Simulation summary

Calculations on In_1 on Al(110) with r2SCAN+rVV10 yield a distance to the nearest Al atom (at the easiest hop's saddle) of 2.77 Å, a height above the clean surface's outermost atom (at the easiest hop's saddle) of 1.84 Å, a Bader charge (at the easiest hop's saddle) of -0.04 e and a magnitude of its Hirshfeld spin moment (at the easiest hop's saddle) of 0.00 μB.